{"compound": "WFeSi", "space_group": "F-43m, No. 216", "system": "temperature: 300", "method": "DFT-r2SCAN", "four-phonon scattering rate of heat-carrying phonons normalized to their total rate at 300 K (Boltzmann equation, r2SCAN functional) [%]": 1, "MFP below which phonons contribute 50% of κ_lat at 300 K (r²SCAN, BTE) [nm]": 146.6}